Calculated properties

| compound | space group | case | theory | result | expt. |
|---|---|---|---|---|---|
| TaWMo | No. 38 | - | r2SCAN | lattice constant a 3.204 Å; b-axis lattice constant 4.530 Å; unit cell dimension c 13.60 Å; ρ<sub>calc</sub> 15.50 g/cm^3; mean distance to the closest neighbouring atom 2.758 Å | - |
| Mn2SeTe | - | sheet | PBEsol | lattice constant a 3.593 Å; mean distance to the closest neighbouring atom 2.399 Å; distance between the outermost atomic planes 3.300 Å | - |
| SnSi<sub>5</sub>C<sub>6</sub> | No. 156 | - | PBEsol | lattice constant a 3.160 Å; unit cell dimension c 15.58 Å; ρ<sub>calc</sub> 4.083 g/cm^3; mean distance to the closest neighbouring atom 1.897 Å | - |
| Ca<sub>3</sub>ScNiO<sub>6</sub> | No. 167 | - | PBE+U | lattice constant a 9.274 Å; unit cell dimension c 10.70 Å | - |
| IrPtNi<sub>2</sub>Si<sub>4</sub> | No. 6 | (100) plane strained biaxially by +1% | PBE | lattice constant a 5.291 Å; b-axis lattice constant 3.529 Å; unit cell dimension c 5.934 Å; ρ<sub>calc</sub> 9.248 g/cm^3; mean distance to the closest neighbouring atom 2.375 Å; shortest Ir–neighbor distance in the first coordination shell 2.346 Å | - |
| AlB<sub>7</sub>N<sub>8</sub> | No. 44 | - | PBE+D3(BJ) | lattice constant a 2.576 Å; b-axis lattice constant 26.62 Å; unit cell dimension c 4.530 Å; ρ<sub>calc</sub> 2.295 g/cm^3; mean distance to the closest neighbouring atom 1.477 Å | - |
| ordered WSe<sub>0.5</sub>Te<sub>1.5</sub> | No. 156 | pressurized to 4 GPa | PBE+D3(BJ) | lattice constant a 3.389 Å; unit cell dimension c 13.08 Å; ρ<sub>calc</sub> 10.59 g/cm^3; mean distance to the closest neighbouring atom 2.647 Å; shortest Te–neighbor distance in the first coordination shell 2.697 Å; maximum first-shell bond length around tellurium 2.707 Å | - |
| IrPt2NiSi4 | Pm | -1.5% biaxial strain in the (001) plane | PBEsol | lattice constant a 5.301 Å; b-axis lattice constant 3.454 Å; unit cell dimension c 6.010 Å; ρ<sub>calc</sub> 11.37 g/cm^3; mean distance to the closest neighbouring atom 2.369 Å; shortest Ni–neighbor distance in the first coordination shell 2.345 Å | - |
| B2 CuZr | - | - | PBEsol | lattice constant a 3.225 Å; ρ<sub>calc</sub> 7.663 g/cm^3; mean distance to the closest neighbouring atom 2.793 Å; shortest Zr–neighbor distance in the first coordination shell 2.793 Å; maximum first-shell bond length around zirconium 2.793 Å | a = 3.262 Å (CsCl type); CuZr (amorphous): density = 7.404 g/cm³ |
| HfWO<sub>5</sub> | No. 6 | - | r2SCAN | lattice constant a 3.877 Å; b-axis lattice constant 3.793 Å; unit cell dimension c 6.543 Å; ρ<sub>calc</sub> 7.715 g/cm^3; mean distance to the closest neighbouring atom 1.893 Å; β (conventional cell) 98.36 deg | - |
| Zr<sub>2</sub>Co<sub>2</sub>PSb | No. 160 | pressurized to 1.5 GPa | PBE | lattice constant a 4.156 Å; unit cell dimension c 20.49 Å; ρ<sub>calc</sub> 7.363 g/cm^3; mean distance to the closest neighbouring atom 2.456 Å; shortest Sb–neighbor distance in the first coordination shell 2.584 Å; maximum first-shell bond length around antimony 2.619 Å | - |
| wurtzite MgTe | P63mc | - | PBEsol | lattice constant a 4.561 Å; unit cell dimension c 7.412 Å; ρ<sub>calc</sub> 3.778 g/cm^3; mean distance to the closest neighbouring atom 2.787 Å | a = 4.529 Å (wurtzite), density = 3.85 g/cm³ (wurtzite) |
| VMo<sub>7</sub>N<sub>8</sub> | No. 156 | - | PBEsol | lattice constant a 5.659 Å; unit cell dimension c 5.582 Å; ρ<sub>calc</sub> 8.954 g/cm^3; mean distance to the closest neighbouring atom 2.118 Å | - |
| Hf<sub>3</sub>TaTi<sub>2</sub>N<sub>6</sub> | No. 12 | (001) plane strained biaxially by -1.5% | r2SCAN | lattice constant a 9.723 Å; b-axis lattice constant 4.356 Å; unit cell dimension c 6.309 Å; ρ<sub>calc</sub> 11.74 g/cm^3; mean distance to the closest neighbouring atom 2.171 Å; shortest Hf–neighbor distance in the first coordination shell 2.178 Å | - |
| Mg<sub>2</sub>GeSiO<sub>6</sub> | No. 146 | - | PBE | lattice constant a 4.901 Å; unit cell dimension c 13.77 Å; ρ<sub>calc</sub> 4.266 g/cm^3; mean distance to the closest neighbouring atom 1.867 Å | - |
| Nb<sub>3</sub>CN<sub>2</sub> | No. 164 | - | PBEsol | lattice constant a 3.107 Å; unit cell dimension c 7.660 Å; ρ<sub>calc</sub> 8.263 g/cm^3; mean distance to the closest neighbouring atom 2.190 Å; shortest C–neighbor distance in the first coordination shell 2.185 Å; maximum first-shell bond length around carbon 2.185 Å | - |